Calculated properties

crystal & system & theory & remark & shortest bond from adsorbate Al to surface Co [Å] & shortest bond from adsorbate Al to surface Al [Å] & shortest bond from adsorbate H to surface Co [Å] & Al-C bond length within the adsorbate [Å] & C-H bond length within the adsorbate [Å] & Al-H bond length within the adsorbate [Å] \\
\hline
AlH(CH3) adsorbed on Al/Co-terminated CoAl(110) precovered with 6.6 CH3 per nm² & 0.91 nm² cell & rev-vdW-DF2 & the layer rearranges into a higher form than its reference, and a lower one may exist & 2.32 & 2.77 & 1.53 & 1.96 & 1.10 & 1.90 \\